At the r2SCAN+rVV10//rev-vdW-DF2 level, the reaction 3 AlH(CH3)2(g) + CoCl2(g) → CoAl(s) + 2 AlH(CH3)Cl(g) + 1/2 H2(g) + 4 CH3(g) (remark: this method missed its lab check, putting depositions too far uphill) shows an electronic reaction energy ΔEr of 1.64 eV, a reaction free energy at 200 °C with each gas at 1 bar of 0.08 eV, a reaction free energy at 300 °C with each gas at 1 bar of -0.19 eV and a reaction free energy at 400 °C with each gas at 1 bar of -0.45 eV. At the LAK with a full core hole on r2SCAN geometries level, an O atom (neighbours Ga at 1.83 Å (which has 4 O), Ga at 1.85 Å (4 O), Zn at 1.97 Å (4 O)) in a-InGaZnO4 (cooling rate 3 K/ps) (quenched structure 3, no defects, broadening of 1 eV, energy axis shifted so the ZnO peak matches experiment) (remark: not checked against measurements; a learned potential made the glass) shows a cross section at the 1st of 3 maxima in the O K-edge NEXAFS spectrum of 1.34 Mb, a σ_abs at O K-edge peak 2 of 3 of 0.39 Mb and an O K-edge XAS peak height (absolute cross section, 3rd of 3 peaks) of 0.40 Mb. At the ωB97M-V//r2SCAN+rVV10 with a CCSD(T) cluster correction level, the reaction O-Sn(NMe2)3* + NH3 → O-Sn(NH2)(NMe2)2* + HNMe2 (co-reactant's ligand exchange; following O-H* + Sn(NMe2)4 → O-Sn(NMe2)3* + HNMe2; the grafted Sn is bonded to one O of the surface) on α-cristobalite SiO2(101) terminated by 4.9 non-geminal single silanol groups per nm² (1.63 nm² simulation cell) (remark: not checked against measurements) shows an adsorption energy of the reactant before it reacts (negative values mean binding) of -0.68 eV, a ΔE_rxn from the separated reactants to the separated products of 0.05 eV, a product-complex energy relative to the separated reactants (products adsorbed, not yet desorbed) of -0.82 eV and an energy required to desorb the gaseous product of 0.87 eV. At the ωB97X-D3(BJ) level, gaseous WCl3(NH2)⁻ (quartet, anion of: amidotrichlorotungsten) shows a minimum center–ligand bond length r(W–Cl) of 2.362 Å, a max. central atom-ligand distance d(W-Cl) of 2.406 Å, a W–N distance of 1.945 Å, a narrowest Cl–W–Cl angle of 94 deg, a largest Cl–W–Cl bond angle of 165 deg and a minimum bond angle θ(Cl–W–N) of 90 deg. At the rev-vdW-DF2//r2SCAN+rVV10 level, fluorinated wurtzite ZnO(0001), with 5.6 bridging F per nm², after adsorbing 1.8 HF per nm² (1.08 nm² cell) (remark: a rebuilt layer, which a real surface needn't reach; the polar slab has an unscreened field) shows a ΔV_vac relative to the unmodified surface, referenced to the bulk-like potential in the slab interior of -0.49 eV. At the r2SCAN+rVV10 level, the polar Pca2₁ phase of HfO2 with 3.12 cat.% Ba and compensating vacancies on 1.56% of O sites (ε_biax = +3%, (001) film, one Hf31BaO63 SQS, monodomain, axes: 1 long, 3 along P (P = 0 in fluorite)) (remark: not checked against measurements) shows a piezoelectric constant e33 of -3.12 C m⁻², a piezoelectric constant e31 of -5.51 C m⁻², a piezoelectric constant e32 of -3.01 C m⁻², a piezoelectric constant e15 of -0.94 C m⁻² and a piezoelectric constant e24 of 0.05 C m⁻². According to PBEsol on HSE06 geometries, the Cl_C defect in 4H-SiC (4H polytype, charge 0, spin 1/2, on the hexagonal site of C, about Cs symmetry, nucleus: Si with 3 C at 1.83 Å, 1 Cl at 2.51 Å and 3 Si at 2.63 to 2.64 Å, with the most spin) (remark: the isotropic part lacks core polarization) has an A_iso(²⁹Si) of -131 MHz and an anisotropic part b of the silicon-29 hyperfine interaction (where A∥ = a + 2b) of -39.9 MHz. According to DFT-r2SCAN, an O atom (bonded to 3 In and 1 Zn; 2.84 Å from the defect) at an O vacancy (charge +2; the missing O was bonded to 1 In and 2 Zn; nearest metals Zn at 2.2 Å, In at 2.6 Å, Zn at 2.9 Å, Zn at 3.2 Å and In at 3.2 Å) in amorphous In-Ga-Zn-O (In:Ga:Zn = 3:1:2) (remark: such values missed their lab check; a learned potential made the glass) has a ¹⁷O quadrupole coupling constant (C_Q) of 3.44 MHz and an electric-field-gradient (EFG) asymmetry η of 0.60. At the scalar-relativistic r2SCAN level, an isolated pair of neutral H and Nb atoms (lowest electronic state found, positive if the Nb end is positive) shows a dipole moment with the atoms 0.05 Å apart of 0.23 D, a dipole moment with the atoms 0.07 Å apart of 0.14 D, a dipole moment with the atoms 0.1 Å apart of 0.02 D, a dipole moment with the atoms 0.125 Å apart of -0.02 D, a dipole moment with the atoms 0.15 Å apart of -0.03 D and a dipole moment with the atoms 0.2 Å apart of 0.01 D. At the B2GP-PLYP-D3(BJ)//ωB97X-D3(BJ) level, dissociative electron ionisation of an isolated CrI molecule (products: Cr, I⁺, 2 e⁻) (remark: not checked against measurements; includes a large, rough spin-orbit shift) shows an Eth (thermochemical, 0 K) of 12.99 eV. At the PW6B95-D3(BJ)//ωB97X-D3(BJ) level, the exit-channel complex of the gas-phase PtF6 + AlH(CH3)2 → PtHF5 + Al(CH3)2F ligand exchange (multiplicity = 3) (remark: not checked against measurements; strong spin-orbit coupling is left out) shows a H − H(separated reactants) at 298 K of -619.0 kJ/mol. At the harmonic transition-state theory on r2SCAN+rVV10//rev-vdW-DF2 level, Ru(CO)3(a) → Ru(CO)2(a) + CO(a) on the ruthenium (10-11) surface (remark: the same calculation in rev-vdW-DF2 missed its lab check on barriers; a ligand is bound by another atom than usual; the barrier may be too low, as DFT didn't follow the whole path; an earlier saddle may be higher) shows a log10 kf(200 °C) in s⁻¹ of 13.0, a log10 kf(300 °C) in s⁻¹ of 13.1 and a log10 kf(400 °C) in s⁻¹ of 13.1.